| crystal | space group | case | theory | remark | result |
|---|---|---|---|---|---|
| hexagonal Sc12MnCoTe4 | P-62m | (0001) in-plane biaxial strain of +0.75% | DFT (PBEsol) | - | perpendicular strain ε⊥ along the (0001) normal -0.591 % |
| trigonal ordered Hg0.5Zn0.5S | P3m1 | ε_[0001] = +0.8%, uniaxial | Stillinger-Weber (force field) | without LO-TO splitting | highest-frequency Γ mode without LO–TO splitting 446 cm^-1 |
| trigonal TiCrN2 | P-3m1 | (0001) in-plane biaxial strain of -1% | DFT (PBEsol) | - | perpendicular strain ε⊥ along the (0001) normal 0.764 % |
| tetragonal MnCoPd3Ni3 | P4mm | ε_[001] = +2%, uniaxial | DFT (PBE) | - | density of states within about 0.2 eV of the Fermi energy 1.078 states/eV per atom; spin polarization near the Fermi level -64.41 %; largest local magnetic moment (spin contribution) 3.592 μB; E_strained − E_unstrained 1.885 meV atom⁻¹; stress along the uniaxial loading direction (positive for tension) 2.519 GPa |